r2SCAN predicts that VTi₂Si₃C₆ (P3m1) ([112̄0] axis strained uniaxially by -2%) has a reflectance at 589 nm of 35.92 %, a refractive index at 589 nm of 3.799, an extinction coefficient at 589 nm of 0.826, a refractive index at 193 nm of 1.853 and an extinction coefficient at 193 nm of 1.738.